Computed values

4H-Ag(0001) slab, 7.3-Å-thick slab by GGA-PBE => surface energy σ 0.71 J/m² [experiment: Ag (Fm-3m): mean surface energy = 1.14 J/m² (crystal-vapor)]
Cd2SeTe in P3m1, (11-20) surface, 4.4 Å film by PET-MAD-S 1.6 (machine-learned potential) => surface energy σ 0.24 J/m²
GeSiTi(110) slab in F222, 6.3-Å-thick slab by SevenNet-0 (machine-learned potential) => surface energy σ 1.14 J/m²
rutile-type F₂V(001) slab, 4.9-Å-thick slab by GGA-PBEsol => surface energy σ 1.11 J/m²
Bi₂GaIn(001) slab in P4̄m2, 19.2-Å-thick slab by PET-OMat-S (machine-learned potential) => surface energy σ 0.17 J/m²
orthorhombic PtSi(010) slab, 3.6-Å-thick slab by GGA-PBE (remark: doubtful: it includes the strain energy of another functional's geometry) => surface energy σ 1.13 J/m²
AgAlTe₂(112̄0) slab in R3̄m, 4.1-Å-thick slab by PET-OMAD-S (machine-learned potential) => surface energy σ 0.19 J/m²
CN₂Ta₃(010) slab in Imm2, 9.0-Å-thick slab by r²SCAN (remark: doubtful: it includes the strain energy of another functional's geometry) => surface energy σ 3.68 J/m²
FeCoNiAl in P4mm, (110) surface, 4.1 Å film by GGA-PBEsol => surface energy σ 2.02 J/m²
O₄PV(100) slab in I4̄, 5.2-Å-thick slab by GGA-PBE => surface energy σ 0.30 J/m²
FeSi-type AlPt(001) slab, 4.9-Å-thick slab by r²SCAN (remark: doubtful: it includes the strain energy of another functional's geometry) => surface energy σ 1.52 J/m²
PTi(112̄0) slab in P6₃/mmc, 6.9-Å-thick slab by PET-OMat-S (machine-learned potential) => surface energy σ 1.59 J/m²
As₂Ta(110) slab in C2/m, 12.5-Å-thick slab by PET-OMAD-S (machine-learned potential) => surface energy σ 1.49 J/m²
Pt4GeSi in C2/m, (100) surface, 6.6 Å film by PET-OMAD-S (machine-learned potential) => surface energy σ 1.38 J/m²
TaWN2 in P-6m2, (11-20) surface, 5.8 Å film by rev-vdW-DF2 (remark: doubtful: it includes the strain energy of another functional's geometry) => surface energy σ 2.63 J/m²
zinc-blende BeS in F-43m, (110) surface, 20.7 Å film by GGA-PBEsol (remark: doubtful: it includes the strain energy of another functional's geometry) => surface energy σ 0.77 J/m²
hexagonal Na₃Sb(0001) slab in P6₃/mmc, 9.5-Å-thick slab by SCAN (remark: doubtful: it includes the strain energy of another functional's geometry) => surface energy σ 0.30 J/m²
wurtzite MgTe(112̄0) slab, 6.8-Å-thick slab by DFT-LDA (remark: doubtful: it includes the strain energy of another functional's geometry) => surface energy σ 0.42 J/m²
Co₄Ru(001) slab in C2/m, 10.5-Å-thick slab by vdW-DF-C09 (remark: doubtful: it includes the strain energy of another functional's geometry) => surface energy σ 3.54 J/m²
wurtzite CdSe(101̄0) slab, 7.6-Å-thick slab by MS2 (remark: doubtful: it includes the strain energy of another functional's geometry) => surface energy σ 0.29 J/m²
PdPt(100) slab in C2/m, 4.6-Å-thick slab by PET-OMAD-S (machine-learned potential) => surface energy σ 1.66 J/m²
CrN₂Zr(110) slab in P4/mmm, 6.6-Å-thick slab by GGA-PBEsol => surface energy σ 1.34 J/m²
CMo₂NTi₂(100) slab in Imm2, 4.2-Å-thick slab by PET-OMat-S (machine-learned potential) => surface energy σ 1.93 J/m²
Cd₂IP₃(001) slab in C2/c, 14.7-Å-thick slab by r²SCAN => surface energy σ 0.77 J/m²
NiSi₂Ta(100) slab in Pmn2₁, 8.2-Å-thick slab by r²SCAN (remark: doubtful: it includes the strain energy of another functional's geometry) => surface energy σ 1.22 J/m²
As₄CZr₄(100) slab in I4/mmm, 9.3-Å-thick slab by GGA-PBEsol => surface energy σ 0.67 J/m²
MnP-type PdSi(010) slab in Pnma, 3.5-Å-thick slab by GGA-PBE => surface energy σ 1.24 J/m²
NiAl2 in Immm, (001) surface, 16.0 Å film by GGA-PBE => surface energy σ 1.59 J/m²
GeO₄Sn(010) slab in Cmmm, 13.1-Å-thick slab by CHGNet 0.3.0+D3(BJ) (machine-learned potential) => surface energy σ 1.16 J/m²
zincblende BP(110) slab, 14.4-Å-thick slab by GGA-PBEsol => surface energy σ 2.19 J/m²
O₄TaV(010) slab in Cmmm, 6.7-Å-thick slab by GGA-PBEsol => surface energy σ 0.54 J/m²
hexagonal Ni₃Sn(0001) slab, 6.3-Å-thick slab by GGA-PBE (remark: doubtful: it includes the strain energy of another functional's geometry) => surface energy σ 1.31 J/m²